Simulation summary

pristine aluminum (111) substrate, surface Al atom (bonded to 3 Al, and to F and N of the adsorbate; 1.1 Å above the adsorbate-free surface's top heavy atom) beside reacted NF3 (split into N (on Al) and 3 × F (on Al)), adsorbate coverage of 0.91 per nm² by RPBE ΔSCF on r2SCAN+rVV10 geometries (remark: its lab check passed, but had no case like this; other products may be lower) -> Al 2p3/2 BE (vs. E$_{F}$, one-point calibration to experiment) 73.10 eV, Al 2p3/2 binding energy shift relative to the substrate peak 0.46 eV
clean α-Al$_{2}$O$_{3}$(0001) slab, surface Al atom (bonded to 3 O, and to F of the adsorbate; 0.4 Å above the adsorbate-free surface's top heavy atom) beside intact adsorbed SiF2, adsorbate coverage of 0.73 per nm² by PBEsol ΔSCF on r2SCAN+rVV10 geometries (remark: its lab check passed, but had no case like this; partly dissociated, with a bond stretched by over 18%; its calibration, in a metal, may not carry over; at best metastable, as a reacted form is lower) -> Al 2p3/2 binding energy (referenced to the vacuum level of the adsorbate-free surface, calibrated to one measured line) 79.25 eV